{"compound": "amorphous SiO2 film surface with an areal OH density of 4.1/nm²", "system": "reaction C8H11O2Si* + H2 → C8H12O2Si + H* at a full inhibitor layer of trimethoxy(phenyl)silane (bound by SiPh(OMe)3 + H* → SiC8H11O2* + CH4O; 2.1 per nm²), lateral cell area 1.45 nm², under 10 Pa of gas", "method": "transition-state theory on optB88-vdW//r²SCAN+rVV10", "remark": "r2SCAN+rVV10 missed its lab check on layers' densities and losses; one patch of a glass that a learned potential made; the slab has a lower form", "log10 of the site-normalized net reaction rate in s⁻¹ at 150 °C, with competing channels neglected": -29.2, "log10 of the site-normalized net reaction rate in s⁻¹ at 250 °C, with competing channels neglected": -23.2, "log10 of the site-normalized net reaction rate in s⁻¹ at 350 °C, with competing channels neglected": -19.1, "log10 of the site-normalized net reaction rate in s⁻¹ at 450 °C, with competing channels neglected": -16.2}
{"compound": "a-Si3N4 slab terminated by NH2 (4.3 nm⁻²) and NH (4.3 nm⁻²)", "system": "reaction WF6 → WF5* + F* at a full inhibitor layer of acetic acid (bound by AcOH + NH2* → C2H3O2* + NH3; 4.3 per nm²), less one molecule per cell,, lateral cell area 1.16 nm², under 10 Pa of gas", "method": "transition-state theory on rev-vdW-DF2//r²SCAN+rVV10", "remark": "not checked against measurements; its edge-sharing tetrahedra may be unusually reactive; one patch of a glass that a learned potential made; the product can fall back, so it assumes a further step that takes 1 s; the slab has a lower form; with estimated vibrations", "log10 of the site-normalized net reaction rate in s⁻¹ at 250 °C, with competing channels neglected": -5.5, "log10 of the site-normalized net reaction rate in s⁻¹ at 400 °C, with competing channels neglected": -7.0, "log10 of the site-normalized net reaction rate in s⁻¹ at 550 °C, with competing channels neglected": -7.9}
{"compound": "clean W(110)", "system": "reaction MoOF4 → MoF4* + O* at a full inhibitor layer of aniline (bound by aniline → C6H6N* + ½ H2; 2.0 per nm²), less one molecule per cell,, lateral cell area 1.48 nm², under 10 Pa of gas", "method": "transition-state theory on r²SCAN+rVV10", "remark": "not checked against measurements; with estimated vibrations", "log10 of the site-normalized net reaction rate in s⁻¹ at 250 °C, with competing channels neglected": 4.2, "log10 of the site-normalized net reaction rate in s⁻¹ at 400 °C, with competing channels neglected": 4.1, "log10 of the site-normalized net reaction rate in s⁻¹ at 550 °C, with competing channels neglected": 3.9}
{"compound": "amorphous Al2O3 film surface with an areal OH density of 7.2/nm²", "system": "reaction [C3H7O]* + Mo(CO)6 → [C3H7O]Mo(CO)5* + CO at a full inhibitor layer of isopropanol (bound by iPrOH + OH* → C3H7O* + H2O; 3.6 per nm²), lateral cell area 1.11 nm², under 10 Pa of gas", "method": "transition-state theory on ωB97M-V//r²SCAN+rVV10", "remark": "not checked against measurements; one patch of a glass that a learned potential made; the slab has a lower form; with estimated vibrations", "log10 of the site-normalized net reaction rate in s⁻¹ at 150 °C, with competing channels neglected": -13.4, "log10 of the site-normalized net reaction rate in s⁻¹ at 250 °C, with competing channels neglected": -10.9, "log10 of the site-normalized net reaction rate in s⁻¹ at 350 °C, with competing channels neglected": -9.2}
{"compound": "amorphous HfO2 with 6.7 OH per nm²", "system": "reaction O-H* + ZrCl4 → O-ZrCl3* + HCl, 1.19 nm² cell, gas at 10 Pa", "method": "transition-state theory on r²SCAN+rVV10", "remark": "this method missed its lab check on sticking probabilities; includes a surface proton's move; one patch of a glass that a learned potential made; with estimated vibrations", "log10 of the site-normalized net reaction rate in s⁻¹ at 150 °C, with competing channels neglected": 1.6, "log10 of the site-normalized net reaction rate in s⁻¹ at 250 °C, with competing channels neglected": 3.6, "log10 of the site-normalized net reaction rate in s⁻¹ at 350 °C, with competing channels neglected": 4.1, "log10 of the site-normalized net reaction rate in s⁻¹ at 450 °C, with competing channels neglected": 4.1}
{"compound": "clean Ru(0001)", "system": "reaction [C5H7O2]* + Ru(chd)(CO)3 → [C5H7O2]Ru(chd)(CO)2* + CO (Ru(chd)(CO)3 = tricarbonyl(1,3-cyclohexadiene)ruthenium) at a full inhibitor layer of acetylacetone (enol) (bound by Hacac → C5H7O2* + ½ H2; 2.5 per nm²), lateral cell area 1.57 nm², under 10 Pa of gas", "method": "transition-state theory on rev-vdW-DF2//r²SCAN+rVV10", "remark": "not checked against measurements; an unconfirmed saddle; with estimated vibrations", "log10 of the site-normalized net reaction rate in s⁻¹ at 150 °C, with competing channels neglected": -18.3, "log10 of the site-normalized net reaction rate in s⁻¹ at 250 °C, with competing channels neglected": -15.6, "log10 of the site-normalized net reaction rate in s⁻¹ at 350 °C, with competing channels neglected": -13.7}
{"compound": "bare (100) face of TiN", "system": "reaction Ru(EtCp)2 → C14H17Ru* + H* (by C-H scission, on the surface's metal atoms; Ru(EtCp)2 = bis(ethylcyclopentadienyl)ruthenium) at a full inhibitor layer of methanethiol (bound by MeSH → CH3S* + ½ H2; 6.2 per nm²), less one molecule per cell,, lateral cell area 1.78 nm², under 10 Pa of gas", "method": "transition-state theory on r²SCAN+rVV10", "remark": "not checked against measurements; a higher saddle may lie on the way; assumes that the H is carried off; with estimated vibrations", "log10 of the site-normalized net reaction rate in s⁻¹ at 150 °C, with competing channels neglected": -23.3, "log10 of the site-normalized net reaction rate in s⁻¹ at 250 °C, with competing channels neglected": -19.0, "log10 of the site-normalized net reaction rate in s⁻¹ at 350 °C, with competing channels neglected": -16.1}